Simulation summary

[r²SCAN+rVV10] Ni1 Rh4 Zn1(010) surface in C2/m, film thickness 15.7 Å: work function = 4.3 eV
[PBEsol] C1 Sn1 Ti3(100) surface in P4/mbm, film thickness 8.9 Å: work function = 2.9 eV
[HSE06] EuRh2Ge2 in I4/mmm, (100) surface, 8.2 Å film: work function = 4.0 eV
[HISS] MoPt3Cu2 in P4/mmm, (110) surface, 11.7 Å film: work function = 5.0 eV
[r²SCAN+rVV10] W3Cr in Fm-3m, (110) surface, 6.5 Å film: work function = 5.0 eV
[r²SCAN+D3(BJ)-ATM] O1 Sr1 Y1(110) surface in C2/m, film thickness 7.8 Å: work function = 2.5 eV
[PBEsol] Al4 Cu1 Ru1(100) surface in P4/nbm, film thickness 11.9 Å: work function = 4.3 eV
[r²SCAN] B1 Hf1(001) surface in Cmcm, film thickness 8.0 Å: work function = 3.3 eV